First-principles data

When Ba6Sr2MgCa3 [No. 44] (+0.75% axial strain in the [100] direction) is calculated with r2SCAN, the longest Mg bond length in the first coordination shell is 4.037 angstrom and the average strain perpendicular to the loading direction is -0.176 %. When Sr2Mg2PdPtSi4 [No. 21] is calculated with r2SCAN, the longest Mg bond length in the first coordination shell is 2.616 angstrom.